Computed values

PBEsol on r2SCAN geometries predicts that Ti migration by the interstitial mechanism in Nb4N3 in I4/mmm (remark: not checked against measurements) has an in-plane migration barrier, (001) plane of 2.10 eV, a migration barrier in all three dimensions of 3.38 eV and a highest saddle-point energy along the Ti diffusion path relative to bulk Ti of 7.53 eV. DFT (PBEsol) predicts that C migration by the interstitial mechanism in zinc-blende AlAs in F-43m (path: the lowest for long-range travel, charge -2) (remark: not checked against measurements) has a migration energy barrier of 1.02 eV. optB86b-vdW on r2SCAN geometries predicts that Os diffusion via vacancies in TiSi2 in Fddd, orthorhombic (substitutional on the Ti site, paired with V_Ti, lattice parameters a < b < c) (remark: not checked against measurements; activation energies built on it missed their lab check) has a migration barrier E_m (∥ [011]) of 4.27 eV, an E_m (3D), upper bound of 4.62 eV and an E_saddle,max (solute hops) − E_min (solute–vacancy pair) of 4.27 eV. optB86b-vdW on r2SCAN geometries predicts that Au diffusion via vacancies in AlRu in Pm-3m, cubic (starting from Au_Al + V_Al, lowest-energy pair with Au moved to the Ru site) (remark: not checked against measurements; a structure wasn't relaxed in its final electronic state; the lowest pair isn't fully relaxed; a lower, disordered structure isn't counted; an upper bound; activation energies built on it missed their lab check) has a migration barrier in all three dimensions of 3.33 eV and an E_saddle,max (solute hops) − E_min (solute–vacancy pair) of 1.12 eV. PBEsol on r2SCAN geometries predicts that Sb diffusion via vacancies in MoSi2 in I4/mmm, tetragonal (substituting for Si, as a complex with a vacant Si site) (remark: not checked against measurements; activation energies built on it missed their lab check) has an in-plane migration barrier, (001) plane of 0.97 eV, an E_m (3D), upper bound of 1.81 eV and an E_saddle,max (solute hops) − E_min (solute–vacancy pair) of 0.80 eV. RPBE on r2SCAN geometries gives Ni(i) migration in Ta4N5 in I4/m, tetragonal (remark: not checked against measurements) a migration barrier E_m (∥ [001]) of 4.74 eV, an E_m (3D), upper bound of 4.76 eV and a highest saddle-point energy along the Ni diffusion path relative to bulk Ni of 6.94 eV. DFT (PBEsol) predicts that diffusion of the substitutional Cl–V_Al complex along the [1-10]-axis Σ3 (112) symmetric tilt grain boundary of IrAl (CsCl type) (remark: not checked against measurements) has a [1-10] migration barrier of 2.58 eV, a [11-1] migration barrier of 3.46 eV, a minimum migration barrier over directions, relative to the bulk value of 0.27 eV and a migration barrier in the easiest direction minus the bulk's, plus the segregation energy of -0.02 eV. optB86b-vdW on r2SCAN geometries gives Os(i) migration in NiSi in Pnma, orthorhombic (c > a > b) (remark: not checked against measurements) a migration barrier E_m (∥ [010]) of 3.07 eV, an in-plane (001) migration barrier, upper bound of 3.55 eV, an E_m (3D), upper bound of 3.56 eV, a highest saddle-point energy along the Os diffusion path relative to bulk Os of 4.24 eV, an energy of the true interstitial relative to the lowest-energy configuration, in which it occupies a host site of 2.26 eV and a diffusion barrier between interstitial sites, excluding paths that rest on a host atom's site of 1.84 eV. r2SCAN meta-GGA predicts that Ir diffusion via vacancies in Ta2N in P-31m, trigonal (substituting for Ta, as a complex with a vacant Ta site) (remark: not checked against measurements; activation energies built on it missed their lab check) has an in-plane migration barrier, (001) plane of 3.14 eV, an E_m (3D), upper bound of 3.22 eV and an E_saddle,max (solute hops) − E_min (solute–vacancy pair) of 1.91 eV. PBEsol on r2SCAN geometries gives Pd(i) migration in V2N in P-31m, trigonal (remark: not checked against measurements) an in-plane migration barrier, (001) plane of 1.76 eV, a migration barrier in all three dimensions of 3.19 eV and a highest saddle-point energy along the Pd diffusion path relative to bulk Pd of 6.95 eV. RPBE predicts that diffusion of the interstitial O in bulk RhAl (remark: the same calculation in r2SCAN missed its lab check) has an activation energy for migration of 0.38 eV. DFT (PBEsol) predicts that V migration by the interstitial mechanism in bixbyite In2O3 in Ia-3 (path: the lowest for long-range travel, charge +3) (remark: a doubtful electronic state; not checked against measurements) has a migration energy barrier of 1.48 eV and a volume of migration, defined as +∂E_m/∂p of 2.9 Å^3. optB86b-vdW on r2SCAN geometries gives Ir diffusion via vacancies in AlNi in Pm-3m, cubic (starting from Ir_Al + V_Al, lowest-energy pair with Ir moved to the Ni site) (remark: not checked against measurements; a lower, disordered structure isn't counted; an upper bound; activation energies built on it missed their lab check) a migration barrier in all three dimensions of 2.07 eV and an E_saddle,max (solute hops) − E_min (solute–vacancy pair) of 1.18 eV. PBEsol on r2SCAN geometries gives V migration by the interstitial mechanism in TiTaN2 in I41/amd (an ordered alloy) (remark: not checked against measurements) a migration barrier in all three dimensions of 0.75 eV and a highest saddle-point energy along the V diffusion path relative to bulk V of 7.47 eV. optB86b-vdW on r2SCAN geometries predicts that Mn diffusion via vacancies in NbSi2 in P6222, hexagonal (substituting for Nb, as a complex with a vacant Nb site) (remark: not checked against measurements; an upper bound; a lower path may be missing; activation energies built on it missed their lab check) has a migration barrier in all three dimensions of 4.74 eV and an E_saddle,max (solute hops) − E_min (solute–vacancy pair) of 4.15 eV. PBEsol on r2SCAN geometries predicts that Nb migration by the interstitial mechanism in TaC in Fm-3m (remark: not checked against measurements) has a migration barrier in all three dimensions of 0.42 eV and a highest saddle-point energy along the Nb diffusion path relative to bulk Nb of 12.29 eV. r2SCAN meta-GGA predicts that La migration by the vacancy mechanism in MoC in P-6m2 (on Mo's site, paired with a vacancy of Mo) (remark: not checked against measurements; activation energies built on it missed their lab check) has a migration barrier in all three dimensions of 4.42 eV and an E_saddle,max (solute hops) − E_min (solute–vacancy pair) of 0.69 eV. r2SCAN meta-GGA gives diffusion of the pair of substitutional Al and a vacancy on Hf sites in bulk monoclinic HfO2 (q = -5) (remark: this method missed its lab check; no finite-size charge correction) an activation energy for migration of 3.16 eV. PBEsol on r2SCAN geometries gives Pd(i) migration in RuSi in Pm-3m, cubic (remark: not checked against measurements) a migration barrier in all three dimensions of 0.44 eV, a highest saddle-point energy along the Pd diffusion path relative to bulk Pd of 7.90 eV, an energy of the true interstitial relative to the lowest-energy configuration, in which it occupies a host site of 0.38 eV and a diffusion barrier between interstitial sites, excluding paths that rest on a host atom's site of 0.14 eV. HSE06 hybrid DFT predicts that C migration by the interstitial mechanism in α-Al2O3 in R-3c (path: the lowest for long-range travel, charge +4) (remark: depends on the cell's size; not checked against measurements) has a migration energy barrier of 3.72 eV. RPBE gives diffusion of the interstitial F along the (114)[1-10] symmetric tilt grain boundary in C11b WSi2 (remark: not checked against measurements; some host atoms leave their sites in the lowest form) a [1-10] migration barrier of 1.55 eV, a [22-1] migration barrier of 1.55 eV, a minimum migration barrier over directions, relative to the bulk value of 1.28 eV and a migration barrier in the easiest direction minus the bulk's, plus the segregation energy of -2.01 eV. optB86b-vdW on r2SCAN geometries predicts that Co diffusion via vacancies in NiSi2 in Fm-3m, cubic (starting from Co_Si + V_Si, lowest-energy pair with Co moved to the Ni site) (remark: not checked against measurements; an upper bound; activation energies built on it missed their lab check) has a migration barrier in all three dimensions of 2.09 eV and an E_saddle,max (solute hops) − E_min (solute–vacancy pair) of 1.36 eV. PBEsol on r2SCAN geometries predicts that Nb(i) migration in ZrN in Fm-3m, cubic (remark: not checked against measurements) has a migration barrier in all three dimensions of 1.09 eV and a highest saddle-point energy along the Nb diffusion path relative to bulk Nb of 11.35 eV. RPBE on r2SCAN geometries predicts that Ru(i) migration in Mo3Si in Pm-3n, cubic (remark: not checked against measurements) has a migration barrier in all three dimensions of 1.49 eV and a highest saddle-point energy along the Ru diffusion path relative to bulk Ru of 7.01 eV.